{"formula": "beta-silicon nitride", "sg": "P63/m, no. 176", "case": "carbon-carbon pair (C(Si)–C(Si)), charge +1, spin 1/2, about Cs symmetry, nucleus: N with 1 C at 1.46 Å and 1 Si at 1.79 Å, with the most spin", "xc": "HSE06 hybrid DFT", "smallest-magnitude principal value of the ¹⁴N hyperfine tensor [MHz]": -5.18, "intermediate-magnitude principal value of the ¹⁴N hyperfine tensor [MHz]": -5.79, "largest-magnitude principal value of the ¹⁴N hyperfine tensor [MHz]": 114, "part of the ¹⁴N hyperfine constant a_iso due to core-electron spin polarization [MHz]": -39.7}